Computed values

Formula  Symmetry  System  Method  Remark  Result
(0001) face of 4H-SiC with each surface silicon capped by a single OH group  -  band of the O-H stretch of hydrogen-bonded OH bonded to Si (12 modes per cell), cell area 1.0 nm²  DFT-PBEsol  not checked against measurements; an idealized termination  IIR per cell (E ⊥ surface) 110 km/mol
wurtzite-type AlN with yttrium substituted on 8.33% of the cation sites  -  (0001) epitaxial film, biaxial strain of +3%, alloy modelled by one Al44Y4N48 SQS, spatially uniform P reversal passing through hexagonal BN-like layers  DFT-r2SCAN  the same calculation in r2SCAN+rVV10 missed its lab check; real films switch at far lower fields  intrinsic switching field from the maximum slope of the energy path, forward 23.2 MV/cm; Ec (intrinsic, max. path slope, backward) 23.1 MV/cm
amorphous indium zinc oxide with an atomic In:Zn ratio of 2:1  -  O atom (bonded to 3 In and 1 Zn; 2.86 Å from the defect) at an O vacancy holding one H (charge +1; as H on metal; the missing O was bonded to 3 In and 1 Zn; nearest metals In at 2.0 Å, Zn at 2.2 Å, In at 2.2 Å, In at 2.7 Å and Zn at 3.3 Å)  HSE06 on r2SCAN geometries  such values missed their lab check; a learned potential made the glass  ¹⁷O quadrupolar coupling constant C_Q -2.62 MHz
gaseous Ta(NtBu)(NH2)  -  name: amido(tert-butylimido)tantalum  binary-encounter-Bethe (BEB) theory on G0W0 levels//ωB97X-D3(BJ)  not checked against measurements  maximum total ionisation cross section by electron impact 23.6 Å²; position of the maximum in the electron ionisation cross-section 68 eV
beta-gallia  -  K incorporated on the Ga sublattice (K_Ga), 4-fold O-coordinated Ga site, mean distance 1.84 Å, total magnetic moment 4 μB for q = +2 and 3 μB for q = +1, metastable configuration for q = +1  HISS  the same atoms are lower as another defect; the spin is unsure; the host also self-traps holes; such values missed their lab check  vertical hole photoionization energy of the defect in charge state +2 2.30 eV
p(2×2) asymmetric-dimer phase of clean Si0.5Ge0.5(100)  -  surface Si atom (bonded to 2 Ge, and to 2 O of the adsorbate; 1.2 Å below the adsorbate-free surface's top heavy atom) beside reacted O2 (split into O (on Si) and O (on Ge and Si)), coverage 0.82 × 10¹⁴ cm⁻²  r2SCAN on r2SCAN+rVV10 geometries  one random arrangement of the alloy; other products may be lower  Bader atomic charge q(Si) in the electronic ground state 1.58 e; final-state Bader charge of Si, including the core-hole charge 1.16 e
SiN(CH3)2* on CsCl-structured RuSi(110), Ru/Si-terminated, precovered with 6.2 C nm⁻²  -  surface cell area 0.97 nm²  optB88-vdW//rev-vdW-DF2  the same calculation in rev-vdW-DF2 missed its lab check on clean surfaces; the surface itself rearranges; the layer rearranges into a higher form than its reference, and a lower one may exist; an adsorbed state may be short-lived; may include a further rebuilding of the surface  formation energy with CH4(g), NH3(g), SiH4(g) and H2(g) as reference species 1.25 eV; adsorption energy relative to that on the clean surface (positive = destabilized) 0.83 eV
aluminum nitride  -  Ir incorporated on the Al sublattice (Ir_Al), net magnetization 1 μB (q = +1), 2 μB (q = 0)  DD-r2SCAN  such values missed their lab check  emission FWHM at 0 K for electron capture in charge state +1 0.53 eV; PL band width W(0 K) for hole capture by the 0 state 0.51 eV
bare Si(100), with buckled dimers (p(2×2))  -  band of the Si-Cl stretch of Cl bonded to Si (one mode per cell) at the reacting site after the step HfCl4 → HfCl3* + Cl*, 1.2 nm² cell  DFT-PBEsol  not checked against measurements; the product may have lower forms  IIR per cell (E ⊥ surface) 16 km/mol
Ti(CH3) on the Si/Ti-terminated C54 TiSi2(131) surface (a < b < c setting)  -  -  optB88-vdW//rev-vdW-DF2  the same calculation in rev-vdW-DF2 missed its lab check  formation energy referenced to solid Ti and gas-phase CH4 and H2 -0.06 eV
elemental silver  -  substitutional Nb atom neighboring a monovacancy (Nb_Ag–V_Ag), at the energy minimum of the migration path  DFT-PBEsol  a rival form or path lies close; this method missed its lab check  lowest principal elastic dipole moment (positive sign: defect expands the lattice) -3.1 eV; second-largest principal component of the elastic dipole tensor (positive if the defect expands the lattice) -3.1 eV; largest eigenvalue of the defect force-dipole tensor (positive when the defect expands the lattice) -2.9 eV
elementary step BHBr2* + * → BBr2* + H* on Mo(111)  -  -  harmonic transition-state theory on RPBE//rev-vdW-DF2  only an estimate, as no saddle converged; further bonds break past the saddle  log10 kb (s⁻¹ per site, unit coverages) at 300 °C 9.9
NiCl2(10-14) carrying one additional NiCl2 formula unit  -  added Ni atom (originally bonded to 4 Cl) carrying 2 NMe3, 1.44 nm² surface cell  r2SCAN+rVV10  -  Bader charge on Ni 1.11 e; overall QTAIM (Bader) charge of the ligands 0.30 e; Ni atom outward displacement 1.14 Å; minimum bond length of the Ni atom to the surface 2.25 Å; Nb(Ni–surface), remaining 2
gas-phase reaction MoF5 + CH3OH → Mo(CH3O)F4 + HF  -  -  PBE0-D3(BJ)//ωB97X-D3(BJ)  the same calculation in ωB97M-V missed its lab check on activation energies  enthalpic barrier at 298 K from infinitely separated reactants along the doublet reaction path -24.7 kJ/mol
amorphous InGaZnO4 (a-InGaZnO4)  -  O vacancy holding one H (charge 0; as H on metal; the missing O was bonded to 1 In, 1 Ga and 1 Zn; nearest metals Ga at 1.9 Å, Zn at 1.9 Å, In at 2.5 Å, Ga at 2.6 Å and In at 2.9 Å)  DFT-r2SCAN  not checked against measurements; a learned potential made the glass; it may ionize in a larger cell; this form is never the stable one in HSE06  second-moment width √M2 of the full In, Ga and H ESR hyperfine envelope 82.6 mT; rms EPR linewidth ΔB_rms (whole pattern, In, Ga and H hyperfine structure, top-contributing nucleus left out) 22.4 mT; spin-density participation ratio normalised to a cell of about 170 atoms 0.038
wurtzite ZnO  P63mc  Ga on Zn's site next to a vacancy of O, net spin 1 μB at charge +2 and 0 μB at charge +1  HISS  one charge is never the lowest (negative U); the pair isn't bound at some charges  ΔQ in the one-dimensional configuration coordinate diagram (+2/+1) 5.79 amu^½ Å; largest shift in atomic position between the relaxed +2 and +1 charge states 0.39 Å
amorphous InGaZnO4 with an amorphous HfO2 overlayer  -  O atom (bonded to 3 Hf at 2.06 to 2.12 Å; 3.3 Å from the defect's centre; 1.8 Å into the amorphous HfO2 from the interface) at interstitial O (charge -2; 1.1 Å into the amorphous InGaZnO4 from the interface) in a stack  HSE06 ΔSCF  atoms' shifts narrowly missed their lab check; one small model of the interface; includes a wider rearrangement of the stack; atoms move off their sites  ΔEB(O 1s) referenced to the average line position inside the a-HfO2 layer without the defect -0.38 eV
gallium(III) nitride  -  Be incorporated on the Ga sublattice neighboring In incorporated on the Ga sublattice (Be_Ga–In_Ga), charge 0, spin 1/2, about C1 symmetry, nucleus: In with 4 N at 2.10 to 2.12 Å, part of the defect, 3.82 Å from the atom with the most spin  DD-PBE0 on HSE06 geometries  the sign means little, as η is near 1  indium-115 quadrupole coupling constant eQV_zz/h -62.0 MHz
bare Ta(110)  -  surface Ta atom (bonded to H and 10 Ta; level with the adsorbate-free surface's top heavy atom; one of 2 alike) beside the adsorbed product of the step NH2* → NH* + H* (earlier: NH2 is adsorbed alone), coverage 0.81 per nm²  PBEsol ΔSCF on r2SCAN+rVV10 geometries  the product may have lower forms  Ta 4f7/2 binding energy (referenced to the Fermi level, calibrated to one measured line) 21.91 eV; Ta 4f7/2 binding energy shift relative to the substrate peak 0.34 eV
precursor complex for gas-phase protolysis, SnCl2 + CH3C(O)OH → Sn(CH3C(O)O)Cl + HCl  -  spin singlet  PBE0-D3(BJ)//ωB97X-D3(BJ)  not checked against measurements  relative enthalpy at 298 K (vs. separated reactants) -89.9 kJ/mol
(Sr, Si)-codoped w-GaN with Sr on 25% and Si on 25% of cation sites  -  0 GPa, Ga24Sr12Si12N48 quasirandom supercell, single configuration  r2SCAN+rVV10  -  effective coordination number around N 2.7; d_mean(N), bond length 1.860 Å
P21/c monoclinic phase of Hf0.5Zr0.5O2 with La dopants on 6.25% of cation sites and Ta co-dopants on 6.25%  -  epitaxially strained to the (001) plane of the polar phase at +2% biaxial strain, in its own lowest-energy orientation, single Hf14Zr14La2Ta2O64 SQS  HSE06 on r2SCAN+rVV10 geometries  not checked against measurements  theoretical energy band gap (counting any defect levels) 5.16 eV
MgZnSe2  P-4m2  Sn on Se's site, an ordered alloy, in the growth that favours it most, with chemical potentials relative to the elements of 0 eV for Sn and -1.66 eV for Se  r2SCAN+rVV10 with HSE06 band edges  an unsure finite-size correction; not checked against measurements  formation energy (charge +3, Fermi level at VBM) -0.12 eV
isolated slab with 6 metal-atom layers built from bulk antipolar Pbca Hf0.5Zr0.5O2 in the (001) orientation  -  hkl referred to a 10.0×5.2×5.1 Å cell, Hf/Zr alternating planes, clean surfaces, 2 Gd substituting Hf and 1 O vacancy per 53 Å², dopants in cation layer 2  one-shot HSE06 on r2SCAN+rVV10 orbitals and geometries  not checked against measurements; includes a lasting rearrangement of the host; the k-mesh can miss a band edge; 4f levels left out  depth of the valence band maximum below the vacuum level of the face near the dopants 8.61 eV; IP (far surface) 7.49 eV; dopant-side electron affinity 3.84 eV; electron affinity Eea of the film face away from the dopants 2.72 eV; theoretical energy band gap (counting any surface states) 4.77 eV
BaZrO3 (perovskite, 8 f.u. cell, 1 Na in place of Ba, 1 F in place of O)  -  lowest-energy configuration found, zero stress, Amm2, pseudocubic axes a ≤ b ≤ c, single domain at 0 K, clamped strain  r2SCAN+rVV10 with PBEsol's Born charges and ε∞  this method missed its lab check; a very soft mode makes the permittivity uncertain along one axis  lowest principal static dielectric constant 42.6; principal static dielectric constant ε2 (ε1 ≤ ε2 ≤ ε3) 59.3; highest principal value of the static permittivity tensor 75.7
cadmium telluride  -  Rh incorporated on the Cd sublattice (Rh_Cd)  r2SCAN+rVV10  this charge state isn't settled  d_min(Rh–Te), q = +1 2.61 Å; off-centre displacement of the Rh atom at charge +1 0.05 Å
amorphous indium zinc oxide with an atomic In:Zn ratio of 1:2  -  metal with a share of the trapped electrons at an O vacancy holding one H (charge -1; with two electrons trapped on metals)  LAK ΔSCF on r2SCAN geometries  not checked against measurements; a learned potential made the glass; most sites may ionize in a larger cell; some sites include a lasting rearrangement of the glass; most sites are probably less stable than at charge +1  1σ width of the In 3d core-level shift (CLS) distribution for the 21 sites where that species is In 0.25 eV; 1σ width of the Zn 2p core-level shift (CLS) distribution for the 19 sites where that species is Zn 0.32 eV
luzonite Ga0.75Al0.25As  No. 215  Mn interstitial (Mn_i), ordered phase of the alloy  DFT-r2SCAN  -  d_min(Mn–As), q = +2 2.51 Å; d_min(Mn–As), q = +1 2.44 Å; d_min(Mn–As), q = 0 2.45 Å
non-crystalline SiBCN with 8 atom % H (represented by Si28B24N54C8H10)  -  reaction B-C + HBr → B-Br + H-C of one molecule with one B-C bond, at one 1.57 Å bond picked as typical, with the attacked B bonded to 2 N and 1 C, and the leaving C to 2 B and 2 Si at angles of 108°, 113° and 114° to the bond, at the transition state  r2SCAN+rVV10  the glass is a bond-switching model; other bonds change too  q_Bader(attacked B) 2.07 e; q_Bader(leaving C) -2.43 e; Bader charge of the bromine from the molecule -0.27 e; net atomic charge of the transferred H from Bader analysis 0.03 e
regular Si-Si bond with added NH near the interface of SiO2 on Si0.75Ge0.25(001) strained to Si  -  at a depth of 1.6 Å in the Si0.75Ge0.25 from interface 1  DFT-HSE06  one site in one model; shallow levels aren't counted; a lower structure may be missing  stable charge state across the Si0.75Ge0.25 band gap 0.00 e
polar orthorhombic (Pca21) Hf0.5Zr0.5O2 with N on 3.12% of the anion sites and compensating vacancies on 1.56% of the O sites  -  (001) film at -2% biaxial strain, one quasi-random Hf16Zr16O61N2 cell, single domain, axis 1 the long one and 3 along the polarization as counted from fluorite  DFT (LDA)  not checked against measurements; functionals disagree widely  d33,eff of a clamped film along the film normal -1.63 pm/V
C2H5 on CO/Rh(111) at a precoverage of 9.9 CO/nm²  -  surface cell area 1.01 nm²  rev-vdW-DF2  this method missed its lab check on clean surfaces  E_form using CH4 gas and H2 gas as references 1.52 eV; adsorption energy relative to that on the clean surface (positive = destabilized) 0.57 eV